First-principles data

At the rev-vdW-DF2 level, CH$_2$CC adsorbed on the W(110) surface shows a nearest-neighbour C_ads–W_surf distance of 2.02 Å, a longest C–C bond in the adsorbed species of 1.44 Å and an intra-adsorbate C–H bond length of 1.09 Å.